LAK predicts that ZrAgCd2 (P4/mmm, No. 123) (lattice parameters set to ZrAgIn2 values) has a density of states within about 0.2 eV of the Fermi level of 0.961 states/eV per atom and a mean Fermi velocity of 3.558 10⁵ m/s.

SOGGA predicts that NbNiCo4 (F-43m, No. 216) (lattice parameters set to NbIrCo4 values) has a density of states within about 0.2 eV of the Fermi level of 1.754 states/eV per atom, a spin polarisation near the Fermi level of -67.63 % and a largest spin moment on one atom of 1.106 μB.

HSE06 hybrid DFT gives Ti7Ge (Pm-3) a density of states within about 0.2 eV of the Fermi level of 0.923 states/eV per atom.

DFT-LDA gives CrGa2O4 (P-3m1, No. 164) a density of states within about 0.2 eV of the Fermi level of 0.354 states/eV per atom, a spin polarisation near the Fermi level of 54.72 % and a largest spin moment on one atom of 3.033 μB.